Computed values

Compound & System & Functional & Remark & E$_{seg}$ of Ge from mid-film, negative = favorable [eV per Ge] \\
\hline
M-phase (P21/c) ZrO$_{2}$ (111) film with 6 layers of metal ions and vacuum on both sides & no adsorbates, 1 Ge_Zr per 49 Å² supercell, dopants in the outermost cation plane & LDA on r2SCAN+rVV10 geometries & the same calculation in r2SCAN+rVV10 missed its lab check; includes a lasting rearrangement of the host & -0.802 \\